HSE06 predicts that monoclinic BGa2InP4 [Pm, #6] has a relative energy E_rel (reference: Amm2 ordering) of -23.45 meV/atom.
WC predicts that orthorhombic ordered Mg3Si0.5Ge1.5 [Immm, #71] (remark: doubtful: it includes the strain energy of another functional's geometry) has a relative energy E_rel (reference: Amm2 ordering) of -1.435 meV/atom.
LDA predicts that NbWB2 [P1] (P1 order with 60% unlike pairs) (remark: doubtful: it includes the strain energy of another functional's geometry) has a relative energy E_rel (reference: Amm2 ordering) of -0.557 meV/atom.
PET-OMat-S (machine-learned potential) gives monoclinic Cd2HgSe4Zn [Pm, #6] a relative energy E_rel (reference: Amm2 ordering) of -1.953 meV/atom.
PET-OMat-S (machine-learned potential) predicts that HfSi3C4 [Amm2] (Pm order) has a relative energy E_rel (reference: Amm2 ordering) of 0.000 meV/atom.
SevenNet-l3i5 (machine-learned potential) gives monoclinic BaCu3O5Sr [C2/m, #12] (C2/m atomic arrangement with 80% mixed pairs) a relative energy E_rel (reference: Amm2 ordering) of -1.786 meV/atom.
BLYP predicts that monoclinic B2MoV [Cc, #9] (remark: doubtful: it includes the strain energy of another functional's geometry) has a relative energy E_rel (reference: Amm2 ordering) of 13.86 meV/atom.
rev-vdW-DF2 predicts that hexagonal B2NP [P-6m2, #187] (Pmm2 atomic arrangement with 0% mixed pairs) has a relative energy E_rel (reference: Amm2 ordering) of 398.4 meV/atom.
HSE06 gives orthorhombic GeMo2Nb4Si3 [Imma, #74] (remark: doubtful: it includes the strain energy of another functional's geometry) a relative energy E_rel (reference: Amm2 ordering) of 2.282 meV/atom.
PBEsol0 predicts that orthorhombic As2GaIn3P2 [Cmm2, #35] (remark: doubtful: it includes the strain energy of another functional's geometry) has a relative energy E_rel (reference: Amm2 ordering) of -6.989 meV/atom.
PET-OMAD-S (machine-learned potential) predicts that BaSrZr2O6 [P4/mmm] (remark: doubtful: the cells may differ in a second way, such as a distortion that only some of them made, so their differences needn't come from the stated change) has a relative energy E_rel (reference: Amm2 ordering) of 2.208 meV/atom.
HSE06 gives PbHg3Te4 [Amm2] (Imm2 order) (remark: doubtful: it includes the strain energy of another functional's geometry) a relative energy E_rel (reference: Amm2 ordering) of -0.067 meV/atom.
LDA gives orthorhombic Ba3Bi2Li2NaSb [Imm2, #44] (remark: doubtful: it includes the strain energy of another functional's geometry) a relative energy E_rel (reference: Amm2 ordering) of -0.061 meV/atom.
HSE06 gives triclinic CaMgSe4Zn2 [P1, #1] a relative energy E_rel (reference: Amm2 ordering) of -3.608 meV/atom.
LDA gives monoclinic ordered Ta1.5Nb0.5Ru [C2/m, #12] (remark: doubtful: it includes the strain energy of another functional's geometry) a relative energy E_rel (reference: Amm2 ordering) of -0.382 meV/atom.
SevenNet-l3i5 (machine-learned potential) gives orthorhombic Al3As2GaP2 [Cmm2, #35] a relative energy E_rel (reference: Amm2 ordering) of 0.932 meV/atom.
revPBE0 gives monoclinic Cd2Hg2SeTe3 [Cm, #8] (remark: doubtful: it includes the strain energy of another functional's geometry) a relative energy E_rel (reference: Amm2 ordering) of -0.037 meV/atom.
MS1 predicts that triclinic ordered Sn0.25Ge0.125Si0.625 [P1, #1] (remark: doubtful: it includes the strain energy of another functional's geometry) has a relative energy E_rel (reference: Amm2 ordering) of 6.289 meV/atom.
HSE06 gives orthorhombic AgAu2CaIn3Y2 [Ima2, #46] (remark: doubtful: it includes the strain energy of another functional's geometry) a relative energy E_rel (reference: Amm2 ordering) of -5.474 meV/atom.
r2SCAN+SOC predicts that monoclinic HfMo2Si4Zr3 [Cm, #8] (remark: doubtful: it includes the strain energy of another functional's geometry) has a relative energy E_rel (reference: Amm2 ordering) of 0.153 meV/atom.
HSE06 gives orthorhombic GeNb2Si2TaTi3 [Imm2, #44] (remark: doubtful: it includes the strain energy of another functional's geometry) a relative energy E_rel (reference: Amm2 ordering) of -0.036 meV/atom.
HSE12s predicts that monoclinic Ga2La3Rh2Zn [Cm, #8] (remark: doubtful: it includes the strain energy of another functional's geometry) has a relative energy E_rel (reference: Amm2 ordering) of 0.062 meV/atom.
r2SCAN gives orthorhombic AlGa2InMn2 [Pmm2, #25] (Pmm2 atomic arrangement with 0% mixed pairs) (remark: doubtful) a relative energy E_rel (reference: Amm2 ordering) of -1.493 meV/atom.
PET-MAD-S 1.6 (machine-learned potential) predicts that orthorhombic GaN3Sc2 [Cmcm, #63] (Cmcm atomic arrangement with 67% mixed pairs) has a relative energy E_rel (reference: Amm2 ordering) of -7.646 meV/atom.